Task: estimate the r2SCAN molecular dynamics result for one impact of a neutral 25 eV Ar atom on Si0.5Ge0.5(100)-(2×1), with one Cl on each dimer atom (incident along the normal, on a line that passes 1.58 Å from Cl 1.9 Å above the top and 1.82 Å from Si 2.5 Å below the top, slab at 0 K) (remark: not checked against measurements; the total energy wasn't well conserved; one trajectory, not a mean).
Answer: outgoing kinetic energy of the scattered argon projectile 3.44 eV and energy ratio E1/E0 of the scattered Ar projectile 13.8 %

Q: What does r2SCAN molecular dynamics give for one impact of a neutral 25 eV Ar atom on amorphous SiO₂ with 1.4 free OH groups per nm² (incident along the normal, on a line that passes 0.34 Å from O 0.6 Å below the top and 1.46 Å from Si 1.2 Å below the top, slab at 0 K) (remark: not checked against measurements; the total energy wasn't well conserved; one trajectory, not a mean; a learned potential made the glass)?
A: The outgoing kinetic energy of the scattered argon projectile is 0.64 eV and the energy ratio E1/E0 of the scattered Ar projectile is 2.6 %.

Task: estimate the r2SCAN molecular dynamics result for one impact of a neutral 15 eV Ar atom on surface-fluorinated monoclinic HfO₂(1̄11) (F areal density 18.3 nm⁻²) (incident along the normal, aimed at a point 0.1 Å from the highest atom, which is F, on a line that passes 0.08 Å from F 1.8 Å above the top and 0.69 Å from Hf at the top, slab at 0 K) (remark: not checked against measurements; the total energy wasn't well conserved; one trajectory, not a mean).
Answer: outgoing kinetic energy of the scattered argon projectile 0.50 eV and energy ratio E1/E0 of the scattered Ar projectile 3.4 %

Q: What does r2SCAN molecular dynamics give for one impact of a neutral 42 eV Ar atom on graphite(0001) (incident along the normal, on a line that passes 0.70 Å from C at the top and 0.72 Å from C at the top, slab at 0 K) (remark: not checked against measurements; one trajectory, not a mean)?
A: The outgoing kinetic energy of the scattered argon projectile is 6.87 eV, the energy ratio E1/E0 of the scattered Ar projectile is 16.4 %, the θ_out of reflected Ar w.r.t. the surface normal is 5 ° and the θ_scat of reflected Ar (measured from the incident direction) is 175 °.

Q: What does r2SCAN molecular dynamics give for one impact of a neutral 50 eV Ar atom on clean (110) surface of tungsten (normal incidence, aimed 0.1 Å from the topmost W atom, impact parameters 0.10 Å to top-layer W and 1.48 Å to W lying 2.1 Å below the top, slab temperature 0 K) (remark: not checked against measurements; one trajectory, not a mean)?
A: The outgoing kinetic energy of the scattered argon projectile is 23.82 eV, the energy ratio E1/E0 of the scattered Ar projectile is 47.6 %, the θ_out of reflected Ar w.r.t. the surface normal is 11 ° and the θ_scat of reflected Ar (measured from the incident direction) is 169 °.